Crystal  Space group  Functional  α_dir(589 nm) [per μm]  Ideal solar cell efficiency η (thickness L = 0.5 μm, direct absorption) [%]
Mg3SbN  Pm-3m  r2SCAN shifted to the HSE06 gap  7.1  26.6
sulvanite copper niobium selenide  -  r2SCAN shifted to the HSE06 gap  0.00  5.6
Cs4TlNp3O12  Im-3m, No. 229  r2SCAN shifted to the HSE06 gap  0.00  2.0
Sr2MnTiO6  Pm-3m  r2SCAN+U shifted to the HSE06 gap  0.00  10.5
AlMo4Se8  F-43m, No. 216  r2SCAN shifted to the HSE06 gap  2.5  21.9
TiFeRuSn  F-43m, No. 216  r2SCAN shifted to the HSE06 gap  57  0.1
pyrite-type magnesium ditelluride  -  r2SCAN+rVV10 shifted to the HSE06 gap  0.010  12.0
TlCeF6  Fm-3m, No. 225  r2SCAN shifted to the HSE06 gap  87  10.6
Ba4O3  P-43m  r2SCAN+rVV10 shifted to the HSE06 gap  20  10.9
barium telluride (BaTe)  Pm-3m, No. 221  r2SCAN+rVV10 shifted to the HSE06 gap  9.1  22.6
BiCoSe  P2_13, No. 198  r2SCAN shifted to the HSE06 gap+SOC  67  20.4
α-magnesium arsenide  -  r2SCAN shifted to the HSE06 gap  0.00  12.1